Simulation summary

reaction Ti(N(CH3)2)3(Cp)* → Ti(CH3NCH2)(N(CH3)2)2(Cp)* + H* on Al-terminated Al3Ti(110); RPBE//rev-vdW-DF2; transition-state energy referenced to the vapour-phase reactant 2.20 eV
surface reaction HCOOH_ads → HCOO_ads + H_ads on Mo(110) with 6.2 × 10¹⁴ cm⁻² of preadsorbed O, 1.12 nm² cell; optB88-vdW//rev-vdW-DF2 (remark: the same calculation in rev-vdW-DF2 missed its lab check on clean surfaces' barriers; the barrier may be too high, as the path starts above the reactants' lowest state; any barrier to entering the layer is left out); transition-state energy referenced to the vapour-phase reactant -0.69 eV
reaction CuCl* → Cu* + Cl* on Al-terminated θ-CuAl2(001) precovered with 15.7 Al per nm², 1.46 nm² cell; r²SCAN+rVV10//rev-vdW-DF2 (remark: the same calculation in rev-vdW-DF2 missed its lab check on clean surfaces' barriers; the surface itself rearranges); transition-state energy referenced to the vapour-phase reactant -3.97 eV
the reaction RhCl(CO)2* → Rh(CO)2* + Cl* on Rh(111) precovered with 7.9 CO per nm², 1.01 nm² cell; RPBE//rev-vdW-DF2 (remark: the barrier may be too high, as the path starts above the reactants' lowest state; the layer rearranges into a higher form than its reference, and a lower one may exist; any barrier to entering the layer is left out); transition-state energy referenced to the vapour-phase reactant 0.29 eV
reaction Ir(MeCp)(chd)* → Ir(chd)* + (MeCp)* on Ir(111) precovered with 5.0 O per nm², 1.61 nm² cell, chd: 1,3-cyclohexadiene; RPBE//rev-vdW-DF2 (remark: the barrier may be too high, as the path starts above the reactants' lowest state; any barrier to entering the layer is left out; DFT didn't follow the whole path); transition-state energy referenced to the vapour-phase reactant 1.40 eV
reaction Ru(acac)3* → Ru(CH3C(O)CHC(CH2)O)(acac)2* + H* on Ru(0001) precovered with 0.6 acac per nm², 1.59 nm² cell, acac: acetylacetonate; rev-vdW-DF2 (remark: this method missed its lab check on clean surfaces' barriers; any barrier to entering the layer is left out); transition-state energy referenced to the vapour-phase reactant -3.02 eV
dissociation step Al(CH$_3$CH(CH$_2$)CH$_3$)2Cl(ad) → Al(CH$_3$CH(CH$_2$)CH$_3$)2(ad) + Cl(ad) on the Al/Rh-terminated RhAl(110) slab; RPBE//rev-vdW-DF2; transition-state energy referenced to the vapour-phase reactant -0.06 eV